1. gallium antimonide/In0.625Al0.1875Ga0.1875As0.875Sb0.125 heterostructure on GaSb(001): HSE06 + spin-orbit coupling conduction band lineup (In0.625Al0.1875Ga0.1875As0.875Sb0.125 measured from GaSb) -0.641 eV, valence band lineup (GaSb measured from In0.625Al0.1875Ga0.1875As0.875Sb0.125) 0.474 eV, calculated bandgap of GaSb 0.589 eV, calculated bandgap of In0.625Al0.1875Ga0.1875As0.875Sb0.125 0.422 eV
2. In0.6875Ga0.3125Sb/In0.75Al0.25Sb on InSb(001): HSE06 + spin-orbit coupling (remark: a layer has next to no gap) conduction band lineup (In0.75Al0.25Sb measured from In0.6875Ga0.3125Sb) 0.370 eV, valence band lineup (In0.6875Ga0.3125Sb measured from In0.75Al0.25Sb) 0.145 eV, calculated bandgap of In0.6875Ga0.3125Sb -0.128 eV, calculated bandgap of In0.75Al0.25Sb 0.387 eV
3. Zn0.6875Mg0.3125Se0.5625Te0.4375/ZnSeTe (Te content 93.75%) heterostructure on ZnSe0.375Te0.625(001): HSE06 + spin-orbit coupling conduction band lineup (ZnSe0.0625Te0.9375 measured from Zn0.6875Mg0.3125Se0.5625Te0.4375) 0.484 eV, valence band lineup (Zn0.6875Mg0.3125Se0.5625Te0.4375 measured from ZnSe0.0625Te0.9375) -0.623 eV, calculated bandgap of Zn0.6875Mg0.3125Se0.5625Te0.4375 2.09 eV, calculated bandgap of ZnSe0.0625Te0.9375 1.95 eV
4. aluminum arsenide/InAlAs (In content 25%) heterostructure on GaAs(001): HSE06 + spin-orbit coupling conduction band lineup (In0.25Al0.75As measured from AlAs) 0.0703 eV, valence band lineup (AlAs measured from In0.25Al0.75As) -0.251 eV, calculated bandgap of AlAs 1.97 eV, calculated bandgap of In0.25Al0.75As 1.79 eV
5. AlGaSb (Al content 12.5%)/In0.125Al0.875As0.5625Sb0.4375 heterostructure on GaSb(001): HSE06 + spin-orbit coupling conduction band lineup (In0.125Al0.875As0.5625Sb0.4375 measured from Al0.125Ga0.875Sb) 0.0759 eV, valence band lineup (Al0.125Ga0.875Sb measured from In0.125Al0.875As0.5625Sb0.4375) 0.533 eV, calculated bandgap of Al0.125Ga0.875Sb 0.716 eV, calculated bandgap of In0.125Al0.875As0.5625Sb0.4375 1.33 eV
6. AlGaN (Al content 25%)/InAlN (In content 37.5%) heterostructure on ZnO(0001): HSE06 + spin-orbit coupling conduction band lineup (In0.375Al0.625N measured from Al0.25Ga0.75N) -0.569 eV, calculated bandgap of Al0.25Ga0.75N 3.45 eV
7. InGaP (In content 50%)/In0.375Al0.0625Ga0.5625As0.125P0.875 heterostructure on GaAs(001): HSE06 + spin-orbit coupling conduction band lineup (In0.375Al0.0625Ga0.5625As0.125P0.875 measured from In0.5Ga0.5P) 0.0470 eV, valence band lineup (In0.5Ga0.5P measured from In0.375Al0.0625Ga0.5625As0.125P0.875) -0.0697 eV, calculated bandgap of In0.5Ga0.5P 1.94 eV, calculated bandgap of In0.375Al0.0625Ga0.5625As0.125P0.875 1.92 eV
8. Si0.9375Ge0.0625/Si0.6875Ge0.28125Sn0.03125 on Si0.75Ge0.25(001): HSE06 + spin-orbit coupling conduction band lineup (Si0.6875Ge0.28125Sn0.03125 measured from Si0.9375Ge0.0625) 0.196 eV, valence band lineup (Si0.9375Ge0.0625 measured from Si0.6875Ge0.28125Sn0.03125) -0.252 eV, calculated bandgap of Si0.9375Ge0.0625 0.978 eV, calculated bandgap of Si0.6875Ge0.28125Sn0.03125 0.921 eV
9. gallium arsenide/aluminum arsenide heterostructure on In0.4375Ga0.5625As(001): HSE06 + spin-orbit coupling conduction band lineup (AlAs measured from GaAs) 0.312 eV, valence band lineup (GaAs measured from AlAs) 0.590 eV, calculated bandgap of GaAs 0.806 eV, calculated bandgap of AlAs 1.71 eV [measured: the interface of GaAs with AlAs: conduction band offset 0.29 eV (AlAs's edge is the higher, 300 K), valence band offset 0.5 eV (in size)]
10. GaAs/Al0.5625Ga0.4375As0.875P0.125 on GaAs(001): HSE06 + spin-orbit coupling conduction band lineup (Al0.5625Ga0.4375As0.875P0.125 measured from GaAs) 0.258 eV, valence band lineup (GaAs measured from Al0.5625Ga0.4375As0.875P0.125) 0.375 eV, calculated bandgap of GaAs 1.30 eV, calculated bandgap of Al0.5625Ga0.4375As0.875P0.125 1.94 eV
11. In0.25Al0.4375Ga0.3125N/gallium nitride heterostructure on ZnO(0001): HSE06 + spin-orbit coupling conduction band lineup (GaN measured from In0.25Al0.4375Ga0.3125N) 0.157 eV
12. In0.875Ga0.125As/In0.8125Al0.0625Ga0.125As0.875P0.125 on GaSb(001): HSE06 + spin-orbit coupling conduction band lineup (In0.8125Al0.0625Ga0.125As0.875P0.125 measured from In0.875Ga0.125As) 0.138 eV, valence band lineup (In0.875Ga0.125As measured from In0.8125Al0.0625Ga0.125As0.875P0.125) 0.0323 eV, calculated bandgap of In0.875Ga0.125As 0.218 eV, calculated bandgap of In0.8125Al0.0625Ga0.125As0.875P0.125 0.389 eV